r2SCAN ΔSCF on r2SCAN+rVV10 geometries run on bare (0001)-oriented ruthenium surface, C atom (in C9H9O3Ru; bonded to O and Ru; one of 3 alike) of the adsorbed product of the step Ru(dmbd)(CO)3 → C9H9O3Ru* + H* (Ru(dmbd)(CO)3 dissociates at a C-H bond of one of the diene's methyls; dmbd = 2,3-dimethylbutadiene), adsorbed at a surface density of 0.99 × 10¹⁴ per cm² (remark: not checked against measurements; the product may have lower forms) finished: initial-state part of the C 1s shift (relative to C bonded to O and Ru in gaseous Ru(dmbd)(CO)3, after adding the adsorbate-free surface's work function) = 1.16 eV
a collision-limit estimate on CCSD(T)//PBE0-D3(BJ) run on gas-phase reaction BBr3(OMe2) → BBr3 + Me2O (remark: not checked against measurements) finished: log10(k∞,max/s⁻¹) at 200 °C = 11.4, log10(k∞,max/s⁻¹) at 300 °C = 12.6
r2SCAN+rVV10 run on methylated amorphous SiO2 (a model of SiOCH), with 2.8 Si-CH3 and 1.4 OH per nm², reaction C-H* + RuO4 → C-(RuO4·H)*, 1.45 nm² cell (remark: not checked against measurements; one patch of a glass that a learned potential made; the slab may have a lower form) finished: reaction energy before product desorption, relative to the separated reactants, with the surface annealed = -1.36 eV
RPBE on rescaled rev-vdW-DF2 geometries run on Ti in place of one Co atom 3.8 Å below the Si-terminated CoSi2(111) surface (remark: the same calculation in rev-vdW-DF2 missed its lab check on pure metals; the thin clean slab is slightly more stable with its upper planes slid; metastable, as the impurity lies lower away from the site) finished: formation energy of substitutional Ti on the Co site, referenced to solid Ti and ferromagnetic solid Co = 1.53 eV
ωB97M-V without VV10//ωB97X-D3(BJ) run on gaseous RhCp(SMe2), name: (cyclopentadienyl)(dimethyl sulfide)rhodium (remark: not checked against measurements; a ground state's spin is unsure) finished: mean static electronic polarizability volume α′ = 21.0 Å^3
DFT (r2SCAN) run on interstitial H near the interface of Si4O5N2 on Si(001), 1.3 Å into the Si from interface 1, bonded to 1 Si at charge +1, bonded to 1 Si at charge -1 (remark: one site in one model; shallow levels aren't counted; includes a wider rearrangement of the stack; its depth differs with its charge) finished: thermodynamically stable charge state with the Fermi level at the Si valence band maximum = 1 e, q at EF = E_CBM of Si = -1 e
r2SCAN on r2SCAN+rVV10 geometries run on polar o-phase (Pca21) HfO₂ (001) film with 6 layers of metal ions and vacuum on both sides, polar axis along c, under +1.5% biaxial strain, 1 OH⁻ adsorbed on the positive surface and 1 H⁺ on the negative surface per 27 Å² cell (remark: not checked against measurements) finished: surface energy γ (mean of both faces, relative to the equally strained crystal and free H2O at 0 K) = 1.34 J m⁻², energy relative to the bulk monoclinic (P21/c) phase without strain and free H2O at 0 K = 454.7 meV per cation, E_bulk(parent crystal, same strain) − E_bulk(monoclinic P21/c, unstrained) = 77.1 meV per cation
ωB97M-V/SMD//B3LYP-D4 run on aqueous reaction with reactants HBr and InCl₂(SbH₂)(H₂O) and products InBrCl₂(H₂O) and SbH₃, solutes in molecular (undissociated) form, 1 M in pure water, implicit solvation only (remark: checked against only a few measurements) finished: ΔrG(25 °C) = -29.2 kJ mol⁻¹, electronic reaction energy ΔE = -27.4 kJ mol⁻¹